DFT results

Within MACE-MPA-0 (machine-learned potential), Mo2GaC MAX phase is found to have a formation energy of -0.16 eV/atom.
Within r2SCAN+D3(BJ), C4H12CdI2N4S4 (space group Fdd2) (remark: doubtful: it includes the strain energy of another functional's geometry) is found to have a formation energy of -0.26 eV/atom.
tetragonal Fe2MnPdNi4 (space group No. 123) was studied in HSE06 (remark: doubtful: it includes the strain energy of another functional's geometry), where its formation energy equals -0.13 eV/atom.
Within rev-vdW-DF2, Al2B5N4Sb3 (space group R3m) is found to have a formation energy of 0.11 eV/atom.
Ta2W4C3N3 (space group P3m1) was studied in TM, where its formation energy equals -0.45 eV/atom.
tetragonal BaAu3Si (space group No. 129) was studied in HSE06, where its formation energy equals -0.55 eV/atom.
monoclinic InGa3Al4N2Sb6 (space group No. 8) was studied in r2SCAN, where its formation energy equals -0.06 eV/atom.
Within LDA, rhombohedral Ba2PtCu (space group No. 160) is found to have a formation energy of -0.43 eV/atom.
Within PBEsol, LiBrF6 (space group R-3m) is found to have a formation energy of -1.48 eV/atom.
HfNbMoS6 (space group R3) was studied in r2SCAN+rVV10 (remark: not the ground state; doubtful), where its formation energy equals -1.27 eV/atom.
Within SOGGA, monoclinic TiVB6 (space group No. 8) is found to have a formation energy of -0.59 eV/atom.
Within HSE06, trigonal Ir5NiCu4 (space group No. 156) is found to have a formation energy of 0.14 eV/atom.